ωB97M-V//ωB97X-D3(BJ) run on gas-phase dissociative ionization e⁻ + W(NtBu)(NMe2)2 → W(NtBu)(NMe2) + NMe2⁺ (rearranged) + 2 e⁻ (remark: not checked against measurements; a ground state's spin is unsure) finished: thermochemical reaction threshold ΔE(0 K) = 9.85 eV
CCSD(T)//ωB97X-D3(BJ) run on process WFCl4(g) + e⁻ → WCl4(g) + F⁺(g) + 2e⁻ (remark: not checked against measurements) finished: thermochemical reaction threshold ΔE(0 K) = 21.62 eV
ωB97M-V//ωB97X-D3(BJ) run on the gas-phase ion-pair formation e⁻ + FeCp(SiH3)(CO) → Fe(SiH3)(CO)⁺ (rearranged) + Cp⁻ + e⁻ (remark: not checked against measurements; a ground state's spin is unsure; spin-contaminated) finished: thermochemical reaction threshold ΔE(0 K) = 8.92 eV
CCSD(T)//ωB97X-D3(BJ) run on gas-phase dissociative ionization e⁻ + SiCl(OMe)3 → SiCl(OMe)2 + OCH3⁺ (rearranged) + 2 e⁻ (remark: not checked against measurements) finished: thermochemical reaction threshold ΔE(0 K) = 12.49 eV
PBE0-D3(BJ)//ωB97X-D3(BJ) run on the gas-phase dissociative ionization e⁻ + MgCpPh → MgCp⁺ + Ph + 2 e⁻ (remark: not checked against measurements) finished: thermochemical reaction threshold ΔE(0 K) = 9.61 eV
CCSD(T)//ωB97X-D3(BJ) run on electron-induced cleavage of a free MoO2Cl2(OH2) molecule into neutral MoO2Cl2, the H2O⁺ fragment ion and 2 outgoing electrons (remark: not checked against measurements; some of this molecule's thresholds have a large triples correction) finished: thermochemical reaction threshold ΔE(0 K) = 12.91 eV
PBE0-D3(BJ)//ωB97X-D3(BJ) run on the gas-phase dissociative electron attachment e⁻ + BCl2(hmds) → BCl2⁻ + hmds, hmds: bis(trimethylsilyl)amido (remark: not checked against measurements) finished: thermochemical reaction threshold ΔE(0 K) = 4.30 eV
B2GP-PLYP-D3(BJ)//ωB97X-D3(BJ) run on gas-phase dissociative electron attachment e⁻ + Y(NH2)(OEt)2 → Y(NH2)(OEt)⁻ + OEt (remark: not checked against measurements; a structure keeps a stray imaginary mode) finished: thermochemical reaction threshold ΔE(0 K) = 4.07 eV
CCSD(T)//ωB97X-D3(BJ) run on the gas-phase dissociative ionization e⁻ + TaCl4Br → TaCl4⁺ + Br + 2 e⁻ (remark: not checked against measurements) finished: thermochemical reaction threshold ΔE(0 K) = 10.05 eV
r2SCAN-D4//ωB97X-D3(BJ) run on gas-phase ion-pair formation e⁻ + YCp2(SH) → YCp(SH)⁺ + Cp⁻ + e⁻ (remark: not checked against measurements) finished: thermochemical reaction threshold ΔE(0 K) = 8.22 eV
CCSD(T)//ωB97X-D3(BJ) run on dipolar dissociation (DD) channel e + TiCl3(NSi2H6) → Cl⁻ + [TiCl2(NSi2H6)]⁺ + e (gas phase, rearranged cation) (remark: not checked against measurements; some of this molecule's thresholds have a large triples correction) finished: thermochemical reaction threshold ΔE(0 K) = 7.87 eV
CCSD(T)//ωB97X-D3(BJ) run on the gas-phase dissociative ionization e⁻ + Ni(CO)3(NH3) → Ni(CO)2(NH3) + CO⁺ + 2 e⁻ (remark: not checked against measurements; some of this molecule's thresholds have a large triples correction) finished: thermochemical reaction threshold ΔE(0 K) = 15.18 eV
r2SCAN-D4//ωB97X-D3(BJ) run on gas-phase dissociative ionization e⁻ + SbCl2(OtBu) → SbCl(OtBu) + Cl⁺ + 2 e⁻ (remark: not checked against measurements) finished: thermochemical reaction threshold ΔE(0 K) = 16.54 eV
r2SCAN-D4//ωB97X-D3(BJ) run on gas-phase dissociative electron attachment e⁻ + Fe(CO)3(thf) → Fe(CO)2(thf)⁻ + CO, thf: tetrahydrofuran (remark: not checked against measurements; a ground state's spin is unsure) finished: thermochemical reaction threshold ΔE(0 K) = 1.75 eV
r2SCAN-D4//ωB97X-D3(BJ) run on the gas-phase dissociative electron attachment e⁻ + CrCp(CO)(NO) → CrCp(CO) + NO⁻ (remark: not checked against measurements) finished: thermochemical reaction threshold ΔE(0 K) = 2.15 eV
B2GP-PLYP-D3(BJ)//ωB97X-D3(BJ) run on gas-phase dissociative electron attachment e⁻ + PMe2(SiMe3) → PMe2 + SiMe3⁻ (remark: not checked against measurements) finished: thermochemical reaction threshold ΔE(0 K) = 2.26 eV
ωB97M-V//ωB97X-D3(BJ) run on the gas-phase dissociative ionization e⁻ + AsCl2(NiPr2) → AsCl2 + NiPr2⁺ (rearranged) + 2 e⁻ (remark: not checked against measurements) finished: thermochemical reaction threshold ΔE(0 K) = 7.13 eV
PBE0-D3(BJ)//ωB97X-D3(BJ) run on gas-phase DEA channel LaCl3(thf) + e⁻ → LaCl3⁻ + THF, thf: tetrahydrofuran (remark: not checked against measurements) finished: thermochemical reaction threshold ΔE(0 K) = -0.13 eV
CCSD(T)//ωB97X-D3(BJ) run on the gas-phase dissociative ionization e⁻ + Hf(EtCp) → Hf⁺ + EtCp + 2 e⁻ (remark: not checked against measurements; spin-contaminated; an atom's spin-orbit lowering may be too small) finished: thermochemical reaction threshold ΔE(0 K) = 10.78 eV
ωB97M-V//ωB97X-D3(BJ) run on gas-phase dissociative ionization e⁻ + HfEt(NMe2) → HfEt + NMe2⁺ (rearranged) + 2 e⁻ (remark: not checked against measurements; the spin-orbit correction may lower a closed shell slightly too much) finished: thermochemical reaction threshold ΔE(0 K) = 9.69 eV
r2SCAN-D4//ωB97X-D3(BJ) run on gas-phase ion-pair formation e⁻ + Ru(NH2)(hfac)(CO)2 → Ru(hfac)(CO)2⁺ + NH2⁻ + e⁻, hfac: hexafluoroacetylacetonato (remark: not checked against measurements) finished: thermochemical reaction threshold ΔE(0 K) = 10.15 eV
B2GP-PLYP-D3(BJ)//ωB97X-D3(BJ) run on gas-phase dissociative electron attachment e⁻ + SiCl3(iPr-amd) → SiCl3⁻ + iPr-amd, iPr-amd: N,N'-diisopropylacetamidinato (remark: not checked against measurements) finished: thermochemical reaction threshold ΔE(0 K) = 1.55 eV
CCSD(T)//ωB97X-D3(BJ) run on the gas-phase dissociative electron attachment e⁻ + Mn(MeCp)(CO) → Mn(MeCp)⁻ + CO (remark: not checked against measurements; spin-contaminated) finished: thermochemical reaction threshold ΔE(0 K) = -0.15 eV
PBE0-D3(BJ)//ωB97X-D3(BJ) run on gas-phase dissociative ionization e⁻ + Y(OEt)3 → Y(OEt)2 + OEt⁺ (rearranged) + 2 e⁻ (remark: not checked against measurements) finished: thermochemical reaction threshold ΔE(0 K) = 10.85 eV